compound & system & method & remark & result \\
\hline
GaN & Al–Be complex (AlGa–BeGa), charge -1, atom: Be with 4 N at 1.82 to 1.85 Å, part of the defect & r2SCAN ΔSCF & such values missed their lab check, which had only other elements & Be 1s core-level shift with respect to Be_Ga in the -1 charge state 0.07 eV \\
diamond (C) & Be–Mg complex (BeC–MgC), charge -2, atom: Be with 6 C at 1.61 to 1.95 Å and 1 Mg at 1.92 Å, part of the defect & PBEsol ΔSCF on r2SCAN geometries & such values missed their lab check, which had only other elements; one k-point can split like atoms by about 0.3 eV & Be 1s core-level shift with respect to Be_C in the -2 charge state 4.10 eV \\